First-principles data

At the r2SCAN+rVV10 level, Co on Ga's site in zinc-blende GaSb (space group F-43m) shows a nearest-neighbour Co–Sb distance, charge state 0 of 2.51 Å, a displacement of Co from the lattice site in charge state 0 of 0.09 Å, a nearest-neighbour Co–Sb distance, charge state -1 of 2.53 Å and a displacement of Co from the lattice site in charge state -1 of 0.08 Å.